{"formula": "WSSe", "case": "2D sheet, +0.75% equibiaxial in-plane strain", "xc": "Stillinger-Weber (force field)", "remark": "without LO-TO splitting", "top zone-centre optical mode [cm⁻¹]": 483}
{"formula": "Pt₂CuAl", "sg": "P4/mmm, #123", "xc": "DFT-PBE", "V/N [Å3/atom]": 14.2}